First-principles data

Task: estimate the DFT-HSE06 result for NbSTe (Cm).
Answer: density of states within about 0.4 eV of the Fermi level 0.456 states/eV per atom

Q: What does DFT-HSE06 give for BaIrO6Pt (P312) (+1% biaxial strain in the (0001) plane)?
A: The lattice constant a is 5.312 Å, the lattice constant c is 5.670 Å, the density is 7.438 g/cm³, the mean distance to the nearest neighbour is 2.031 Å, the shortest distance from Pt to its first shell of neighbours is 2.005 Å and the longest distance from Pt to its first shell of neighbours is 2.005 Å.

Task: estimate the DFT-r2SCAN result for C6H4F8N2O6 (P-1).
Answer: theoretical band gap 4.84 eV

Q: What does DFT-r2SCAN give for Cd5Hg3Se6Te2 (R3m) (+1.5% uniaxial strain along [1-100])?
A: The lattice constant a is 4.470 Å, the lattice constant c is 86.29 Å, the density is 6.388 g/cm³, the mean distance to the nearest neighbour is 2.691 Å, the longest distance from Te to its first shell of neighbours is 2.840 Å and the mean transverse strain is -0.542 %.